Within r2SCAN, Sc2Ni2Rh4P (space group I4/mmm) is found to have a (ρλ)_max (worst transport axis) of 21.8 ×10⁻¹⁶ Ω m² and a transport spin polarisation of -13 %. rhombohedral Cs2CeCu3F12 (space group R-3m) was studied in r2SCAN+U, where its mean atomic volume equals 17.2 Å^3/atom. Within r2SCAN+U+rVV10, Cs<sub>3</sub>Fe<sub>2</sub>Br<sub>9</sub> (space group P6<sub>3</sub>/mmc) is found to have an electron occupation of the 5p subshell per cesium atom of 6.0, a centre of gravity of the occupied Cs 5p states with respect to the top of the valence band of -6.58 eV, an electron occupation of the 3d subshell per iron atom of 5.9, a centre of gravity of the occupied Fe 3d states with respect to the top of the valence band of -5.74 eV, an electron occupation of the 4p subshell per bromine atom of 5.6 and a centre of gravity of the occupied Br 4p states with respect to the top of the valence band of -1.43 eV. Within r2SCAN+rVV10, Cs4SiS4 (space group P42/nmc) is found to have a principal EFG component V<sub>zz</sub> at the S site of 11.5 ×10²¹ V/m², a (V<sub>xx</sub> − V<sub>yy</sub>)/V<sub>zz</sub> at the S site of 0.17, a modulus of the sulfur nuclear quadrupole coupling e²Qq/h of 19.3 MHz and a maximum sulfur nuclear quadrupole resonance (NQR) frequency of 9.71 MHz.